When CC(O)O on the (111) surface of copper is calculated with rev-vdW-DF2, the shortest bond from adsorbate C to surface Cu is 1.89 Å, the shortest bond from adsorbate O to surface Cu is 1.97 Å, the C-C bond length within the adsorbate is 1.49 Å and the longest C-O bond length within the adsorbate is 1.31 Å.